Task: estimate the PBE result for Ta2GeC (P-4m2).
Answer: atomic volume 19.0 Å^3/atom

Task: estimate the PET-OMat-S (machine-learned potential) result for AsTe (Fm-3m) (+0.5% (111) biaxial strain).
Answer: atomic volume 26.1 Å^3/atom